ZrMoN₂ (space group R3̄m, No. 166), on the lattice of TiMoN2 by PBE => mean nearest-neighbour (NN) spacing 2.135 angstrom, average nearest-neighbor distance at the 6-coordinate Zr site 2.163 angstrom